First-principles data

Compound & Space group & System & Method & Remark & Result \\
\hline
rhombohedral MgAg3In3(0001) & R-3 & 11.1 Å thin film & r2SCAN+SOC & doubtful & density of states within about 0.2 eV of the Fermi level 0.354 states/eV per atom \\
monoclinic TiNb4(1 0 0) & C2/m & 20.2 Å thin film & HSE06 & - & density of states within about 0.2 eV of the Fermi level 0.990 states/eV per atom \\
Sc3RhCu2 & - & (10-10) film, about 8 Å thick ({211} on the underlying cubic axes) & r2SCAN-L & - & density of states within about 0.2 eV of the Fermi level 0.843 states/eV per atom \\
IrBiO4 & P21/c & (001) surface, 11.0 Å film & vdW-DF-cx & - & density of states within about 0.2 eV of the Fermi level 0.594 states/eV per atom \\
Co2PtNiCu4 & P3m1 & (11-20) surface, 5.1 Å film & optB88-vdW & - & density of states within about 0.2 eV of the Fermi level 0.990 states/eV per atom; spin polarisation near the Fermi level -65.26 %; largest spin moment on one atom 1.855 μB \\
hexagonal ScCo6Ge4Si2(10-11) & P6/mmm & 3.7 Å thin film & HSE06 & - & density of states within about 0.2 eV of the Fermi level 0.350 states/eV per atom \\
Sc4IrBi2 & I4/mcm & (100) surface, 11.0 Å film & r2SCAN & - & density of states within about 0.2 eV of the Fermi level 0.607 states/eV per atom \\
rhombohedral Pd2AgSn4(10-11) & R-3m & 3.7 Å thin film & PBEsol & doubtful & density of states within about 0.2 eV of the Fermi level 0.723 states/eV per atom \\